When the (0001) facet of B9C2N9 (No. 160) is calculated with PBEsol, the specific surface energy is 3.5 J/m2. When the (310) facet of CuSc2Te4 (No. 227) is calculated with r2SCAN, the specific surface energy is 0.4 J/m2. We ran r2SCAN+rVV10 on the (001) facet of Cs2TlP7 (No. 9) (remark: perhaps lowered by a distortion) and found that its specific surface energy is 0.2 J/m2. We ran r2SCAN on the (100) facet of Pb3Cd2O8 (No. 212) and found that its specific surface energy is 0.8 J/m2. We ran r2SCAN on the (113) facet of Ir3ZnGa4 (No. 118) and found that its specific surface energy is 1.6 J/m2. When the (0001) facet of tungsten sulfoselenide (No. 187) is calculated with r2SCAN+rVV10, the specific surface energy is 0.2 J/m2. We ran r2SCAN+rVV10 on the (11-20) facet of BiSbAsTe3SI (No. 160) and found that its specific surface energy is 0.4 J/m2. We ran r2SCAN+rVV10 on the (0001) facet of Cs2Pt3HfTe6 (No. 166) and found that its specific surface energy is 0.2 J/m2. We ran r2SCAN on the (101) facet of SrIr2O4 (No. 62) (remark: may be polar) and found that its specific surface energy is 1.5 J/m2. When the (001) facet of Ti6Sn7O26 (No. 4) is calculated with r2SCAN, the specific surface energy is 1.5 J/m2. When the (100) facet of half-Heusler HfCoBi (No. 216) (nonmagnetic calculation) is calculated with r2SCAN, the specific surface energy is 1.8 J/m2. We ran r2SCAN on the (114) surface of ErNi2P2 (I4/mmm) (no spin) and found that its specific surface energy is 1.3 J/m2. When the (10-17) facet of dititanium carbide (No. 166) is calculated with r2SCAN, the specific surface energy is 2.2 J/m2. When the (111) facet of Cs4Hg3ZnIn4Te12 (No. 15) is calculated with r2SCAN, the specific surface energy is 0.3 J/m2. We ran r2SCAN+rVV10 on the (110) facet of Cs3TlI4 (No. 229) and found that its specific surface energy is 0.2 J/m2. We ran r2SCAN on the (110) surface of Os2TiAl (P4/mmm) and found that its specific surface energy is 2.9 J/m2.